DFT results

| Formula | Space group | System | Theory | Remark | Result |
|---|---|---|---|---|---|
| cubic BaCa₃Pd | Pm3̄m | - | HSE06 | doubtful | mean density of states in a window of roughly ±0.2 eV centred on E_F 0.643 states/eV per atom |
| HfTaNb | I4mm | - | LDA | - | mean density of states in a window of roughly ±0.2 eV centred on E_F 1.419 states/eV per atom; average Fermi velocity 3.632 10⁵ m/s; orientationally averaged unscreened plasma frequency 6.059 eV; bare in-plane plasma frequency ω_p,ab 6.555 eV; Drude plasma frequency for light polarized along c 4.921 eV; ρ × λ (directional average) 6.090 10⁻¹⁶ Ω m² |
| tetragonal RuNi₂Zn₃ | P4/mmm | - | AM05 | - | mean density of states in a window of roughly ±0.2 eV centred on E_F 0.805 states/eV per atom |
| tetragonal Pt₂InSn | P4/mmm | - | r²SCAN | - | mean density of states in a window of roughly ±0.2 eV centred on E_F 0.306 states/eV per atom; average Fermi velocity 9.200 10⁵ m/s; orientationally averaged unscreened plasma frequency 6.889 eV; bare in-plane plasma frequency ω_p,ab 6.842 eV; Drude plasma frequency for light polarized along c 6.983 eV; ρ × λ (directional average) 10.83 10⁻¹⁶ Ω m² |
| Zr2AgAl | P4/mmm | - | LDA | - | mean density of states in a window of roughly ±0.2 eV centred on E_F 0.750 states/eV per atom; average Fermi velocity 3.798 10⁵ m/s |
| Ta2TiN3 | Amm2 | - | LDA | - | mean density of states in a window of roughly ±0.2 eV centred on E_F 0.498 states/eV per atom |
| trigonal HfCo₂ZnGe₂ | P3̄m1 | - | HSE06 | - | mean density of states in a window of roughly ±0.2 eV centred on E_F 0.412 states/eV per atom |
| hexagonal NbIrCo | P6₃/mmc | [112̄0] axis strained uniaxially by +2.4% | HSE06 | - | mean density of states in a window of roughly ±0.2 eV centred on E_F 0.512 states/eV per atom; energy relative to the unstrained structure 8.762 meV atom⁻¹; tension-positive uniaxial stress 8.625 GPa |
| LaAg2 | I4/mmm | - | LDA (VWN) | - | mean density of states in a window of roughly ±0.2 eV centred on E_F 0.666 states/eV per atom; average Fermi velocity 4.788 10⁵ m/s |
| tetragonal TiMo₂ | P4/nmm | - | HISS | - | mean density of states in a window of roughly ±0.2 eV centred on E_F 0.704 states/eV per atom |
| tetragonal La₃AuGa₂ | P4/mmm | - | HSE12 | doubtful | mean density of states in a window of roughly ±0.2 eV centred on E_F 0.609 states/eV per atom |
| rhombohedral gallium telluride (GaTe) | R3̄m | - | rVV10 | - | mean density of states in a window of roughly ±0.2 eV centred on E_F 0.039 states/eV per atom |
| NbAu2 | P6/mmm | at 4 GPa | LDA | - | mean density of states in a window of roughly ±0.2 eV centred on E_F 0.299 states/eV per atom; average Fermi velocity 6.406 10⁵ m/s |
| trigonal PdAu₂InSb | P3m1 | - | HSE06 | - | mean density of states in a window of roughly ±0.2 eV centred on E_F 0.287 states/eV per atom |
| Hf3NbCN3 | Immm | - | r²SCAN+SOC | - | mean density of states in a window of roughly ±0.2 eV centred on E_F 0.276 states/eV per atom |
| Sn5GeSi3C | Cm | -4.5% biaxial strain in the (001) plane | rVV10 | - | mean density of states in a window of roughly ±0.2 eV centred on E_F 0.079 states/eV per atom |
| cubic ScZrRh₂ | Fm3̄m | - | PBEsol | - | mean density of states in a window of roughly ±0.2 eV centred on E_F 0.780 states/eV per atom; average Fermi velocity 4.260 10⁵ m/s |
| tetragonal SrAuIn₂Ge | I4mm | [110] axis strained uniaxially by +1% | LDA | - | mean density of states in a window of roughly ±0.2 eV centred on E_F 0.252 states/eV per atom; energy relative to the unstrained structure 0.610 meV atom⁻¹; tension-positive uniaxial stress 0.792 GPa |
| trigonal V₃S₂Se₄ | P3̄m1 | - | r²SCAN+D3(BJ) | - | mean density of states in a window of roughly ±0.2 eV centred on E_F 0.487 states/eV per atom; spin polarization near E_F 82.23 %; maximum spin magnetic moment on a single atom 1.248 μ_B |
| tetragonal VNb₂Rh₃ | P4/mmm | using the TaNb₂Rh₃ cell parameters | r²SCAN+rVV10 | - | mean density of states in a window of roughly ±0.2 eV centred on E_F 0.953 states/eV per atom |
| tetragonal LaCuNiGe₂ | I4̄m2 | using the LaCuAuGe₂ cell parameters | PBEsol | - | mean density of states in a window of roughly ±0.2 eV centred on E_F 0.523 states/eV per atom; orientationally averaged unscreened plasma frequency 4.607 eV; bare in-plane plasma frequency ω_p,ab 4.163 eV; Drude plasma frequency for light polarized along c 5.386 eV; ρ × λ (directional average) 13.80 10⁻¹⁶ Ω m²; in-plane ρ_0 × λ (⊥ c) 16.33 10⁻¹⁶ Ω m² |
| hexagonal Y₄C₂SbP | P6̄m2 | using the Sc₄C₂SbP cell parameters | r²SCAN+rVV10 | - | mean density of states in a window of roughly ±0.2 eV centred on E_F 0.301 states/eV per atom |
| FrAgCuPo2 | I-4m2 | - | PBEsol | - | mean density of states in a window of roughly ±0.2 eV centred on E_F 0.393 states/eV per atom; Hill-averaged shear modulus G_H 7.61 GPa; VRH Young's modulus 20.78 GPa; single-crystal elastic constant C11 38.87 GPa; single-crystal elastic constant C12 19.52 GPa; single-crystal elastic constant C13 20.96 GPa |
| rhombohedral PdPtH₆ | R3̄ | (101̄0) biaxial strain, ε_∥ = +1.6%, ε_⊥ = 0 | HSE06 | - | mean density of states in a window of roughly ±0.2 eV centred on E_F 0.106 states/eV per atom; energy relative to the unstrained structure 1.026 meV atom⁻¹; direction-averaged in-plane stress σ_ip (positive for tension) 1.133 GPa |